formula & symmetry & functional & result \\
\hline
N2 Zr3 & Immm, No. 71 & PET-OMAD-S (machine-learned potential) & lowest zone-centre optic mode frequency (negative when imaginary) 165.8 cm^-1 \\
Hf1 Se2 Te2 Zr1 & Pm, No. 6 & r2SCAN+D3(BJ) & mean spacing of neighbouring layers 6.538 Å \\